DFT results

| Compound | Space group | System | Functional | Remark | Result |
|---|---|---|---|---|---|
| rutile TiO2 | P42/mnm | Os on Ti's site, charge -1, spin 1/2, about C2h symmetry, nucleus: Ti with 6 O at 1.93 to 2.03 Å, 3.58 Å from the atom with the most spin, mean of 4 alike | HSE06 | hardly checked against measurements for such a metal | ⁴⁷Ti hyperfine matrix eigenvalue with the smallest absolute value 0.03 MHz; ⁴⁷Ti principal hyperfine coupling constant (intermediate in magnitude) 0.38 MHz; ⁴⁷Ti hyperfine matrix eigenvalue with the largest absolute value 0.96 MHz; core spin-polarisation contribution to the ⁴⁷Ti Fermi contact term 0.64 MHz |
| wurtzite Al0.67Sc0.33N(0001) capacitor with short-circuited Pt(111) electrodes | - | 8 cation planes thick, ordered alloy with zigzag chains of the rarer cation, fcc Pt strained to fit the film, abrupt single-domain model, with 1 N removed and 1 O added for each outermost cation at its top interface, polarized away from the top interface, at the interface that the polarization points toward | r2SCAN+rVV10 | not checked against measurements | areal density of Al(film)–Pt(electrode) contacts 10.9 per nm²; length of the shortest contact between aluminum in the film and platinum in the electrode 2.51 Å; interatomic distance averaged over Al(film)···Pt(electrode) contacts 2.70 Å; areal density of Sc(film)–Pt(electrode) contacts 14.5 per nm²; length of the shortest contact between scandium in the film and platinum in the electrode 2.68 Å; interatomic distance averaged over Sc(film)···Pt(electrode) contacts 3.13 Å |
| ZnO | - | C substitutional on O, defect charge +4, off-center C resembling an interstitial next to a vacancy, scattering by free carriers excluded, 1e20 defects per cm³, at 300 K within the RTA | HSE06 (partly with r2SCAN force constants) + T-matrix and Boltzmann transport | the same calculation in r2SCAN missed its lab check on dopants that give free carriers; the defect's scattering is probably a little low; from a small supercell, whose images affect the defect strongly; rough, as an atom is too loosely held to be harmonic; the force constants are rough | ν at 50% cumulative κ_L 2.5 THz; cutoff phonon mean free path for 50% accumulation of κ_lat 23 nm |
| bixbyite In2O3 | - | Bi substitutional on In, charge +1, spin 1/2, on the In site with 6 O at a mean 2.19 Å, about C2 symmetry, nucleus: O with 3 In at 2.17 to 2.26 Å and 1 Bi at 2.23 Å, 2.23 Å from the atom with the most spin, mean of 2 alike | r2SCAN on HSE06 geometries | the sign means little, as η is near 1 | ¹⁷O quadrupole coupling constant -2.50 MHz |
| amorphous mixed oxide of indium, gallium and zinc in the atomic proportions 3:2:1 | - | Ga atom (bonded to 5 O; to 6 O without the defect; 2.39 Å from the defect) at an O vacancy with one H 2.3 Å away (charge -1; as H on metal; the missing O was bonded to 2 In and 2 Ga; the metals nearest to the vacant site are In at 1.8 Å, Ga at 2.2 Å, In at 2.4 Å, Ga at 2.4 Å and In at 2.8 Å) | HSE06 on r2SCAN geometries | such values missed their lab check; a learned potential made the glass; metals trap two of the electrons, and in HSE06 such forms are almost never as stable as charge +1 | ⁷¹Ga quadrupolar coupling constant C_Q -7.3 MHz |
| non-crystalline SiO2 with F, in reconstructed form | - | one impact of a neutral 25 eV H atom, incidence along the surface normal, lateral distance 0.56 Å to the F atom 1.4 Å below the top and 0.92 Å to the Si atom 2.3 Å below the top, slab temperature 0 K | r2SCAN molecular dynamics | not checked against measurements; one trajectory, not a mean; a learned potential made the glass | reflected H kinetic energy 10.77 eV; fraction of incident energy retained by the reflected H 43.1 %; exit angle of the scattered H from the surface normal 53 °; total scattering angle of reflected H with respect to the incident beam direction 127 ° |
| CH3* → CH2* + H* over Ni/Si-terminated NiSi(111) already carrying 5.2 CH3/nm² | - | simulation cell of 1.16 nm² in the surface plane | rev-vdW-DF2 | not checked against measurements; the layer rearranges into a higher form than its reference, and a lower one may exist | reaction energy with each species adsorbed separately 0.37 eV |
| CO adsorbed on GaAs(110), with one OH on each top Ga and one H on each top As | - | coverage 0.74 per nm², reacted: CHO2 (with OH from the surface, on Ga) | HSE06-D3//r2SCAN+rVV10 | not checked against measurements; the surface is metastable, as it has a lower form; other products may be lower | adsorption energy of the reacted state relative to the gas-phase molecule (negative if exothermic) -1.12 eV |
| strontium and hafnium co-doped AlN, rocksalt phase, at 4.17% and 4.17% of the cation sites, respectively | - | unstressed, disorder represented by a single Al44Sr2Hf2N48 quasirandom cell | LDA | the same calculation in r2SCAN+rVV10 missed its lab check | relative energy with respect to the wurtzite phase 251.8 meV per formula unit |
| AlClI3* on Al-terminated NiAl(100) | - | - | rev-vdW-DF2 | this method missed its lab check; an adsorbate has partly split; some starts fell apart, so it may be short-lived | reaction energy to form it from solid aluminum and gaseous HCl, HI and H2 -7.95 eV |
| SiC | F-43m | in tension along [221], other stresses relaxed | PBEsol | - | true axial stress σ_t under 1% tensile strain 4.87 GPa; true axial stress σ_t under 2.5% tensile strain 11.8 GPa; true axial stress σ_t under 5% tensile strain 22.0 GPa; true axial stress σ_t under 7.5% tensile strain 30.9 GPa; true axial stress σ_t under 10% tensile strain 38.1 GPa; true axial stress σ_t under 12.5% tensile strain 43.7 GPa |
| the reaction cyclo[CH2CH2CHCHCH]* → CpH* + H* on Al-terminated D023-ZrAl3(110) | - | - | optB88-vdW//rev-vdW-DF2 | not checked against measurements | reaction energy with each species adsorbed separately 0.25 eV |
| Ru | P63/mmc | in biaxial tension in (11-20), equal strains in the plane, free along its normal | r²SCAN | not checked against measurements; in r2SCAN an instability sets in before the peak | ideal biaxial tensile strength σ_id (first peak in true stress) 47.6 GPa; biaxial engineering strain at peak stress 14 %; ideal strength normalized by the biaxial modulus 0.067 |
| melt-quenched amorphous InGaZnO4 (quench rate 270 K/ps) | - | O atom (bonded to 2 In, 1 Ga and 1 Zn; 3.07 Å from the defect) at an O vacancy (charge +2; the missing O was bonded to 1 In and 2 Ga; nearest metals Ga at 2.0 Å, In at 2.1 Å, In at 2.8 Å, Ga at 3.0 Å and Ga at 3.1 Å) | r²SCAN | not checked against measurements; a learned potential made the glass; without the cell's charged background, about 0.2 eV higher per unit of positive charge; with the core hole its sign may differ | O 1s binding energy shift in the initial-state approximation, relative to the O mean in the pristine film 0.46 eV; defect-induced initial-state shift in the O 1s binding energy of the same atom 0.03 eV |
| AlN | - | complex formed by a Zn substitutional on Al and an Y substitutional on Al, charge +1, spin 1, about C1 symmetry, nucleus: Al with 4 N at 1.87 to 1.91 Å, 4.34 Å from the atom with the most spin | HSE06 | the isotropic part lacks core polarization | aluminum-27 A-tensor principal value closest to zero -11.1 MHz; principal ²⁷Al hyperfine coupling of second-largest magnitude -12.8 MHz; principal ²⁷Al hyperfine coupling of largest magnitude -12.9 MHz |
| Ge(111) covered by 1 ML Br (one per top Ge atom) | - | etch step (*Ge)3GeBr + H2O(g) → (*Ge)2GeBr(OH) + *GeH (H2O breaking the Ge-Ge back bond), lateral cell area of 1.25 nm² | HSE06-D3(BJ)//r2SCAN+rVV10 with a ωB97M-V cluster correction | not checked against measurements | adsorption energy of the unreacted molecule (negative = exothermic) -0.13 eV; ΔE from the separated reactants to the product 1.38 eV |